DFT results

r2SCAN on HSE06 geometries run on sapphire (Al2O3), N replacing O, charge +2, spin 1/2, about C1 symmetry, nucleus: Al with 5 O at 1.85 to 1.99 Å and 1 N at 1.96 Å, 1.96 Å from the atom with the most spin (remark: the isotropic part lacks core polarization) finished: ²⁷Al isotropic hyperfine coupling constant = -20.8 MHz, ²⁷Al anisotropic hyperfine constant b (A∥ = a + 2b) = 0.39 MHz
DD-PBE0 on HSE06 geometries run on wurtzite AlN, C interstitial, charge +3, spin 1/2, about C3v symmetry, nucleus: Al with 4 N at 1.87 to 1.92 Å, 3.94 Å from the atom with the most spin, mean of 3 alike (remark: this charge is never the stable one; a lower, rearranged state exists; the isotropic part lacks core polarization) finished: ²⁷Al isotropic hyperfine coupling constant = 3.58 MHz, ²⁷Al anisotropic hyperfine constant b (A∥ = a + 2b) = 0.28 MHz